{"formula": "BaHgCr2O8", "sg": "R-3", "xc": "r2SCAN meta-GGA", "main component V_zz of the EFG tensor at Hg [×10²¹ V/m²]": -1.21, "EFG asymmetry parameter η at the Hg site": 0.00}
{"formula": "CaCoRu2B2", "sg": "Cmmm", "xc": "r2SCAN meta-GGA", "main component V_zz of the EFG tensor at B [×10²¹ V/m²]": 0.56, "EFG asymmetry parameter η at the B site": 0.20, "magnitude of the B quadrupole coupling constant [MHz]": 0.545, "highest nuclear quadrupole resonance frequency of boron [MHz]": 0.274}